DFT results

Within r2SCAN meta-GGA, Be on Si's site in GeSi3 (P-4m2) (an ordered alloy, on the 2g site with 2 Si + 2 Ge neighbours at a mean 2.38 Å) is found to have a nearest-neighbor Be-Si distance (charge state -1) of 2.21 angstrom and a magnitude of the Be displacement from its lattice site for defect charge -1 of 0.04 angstrom.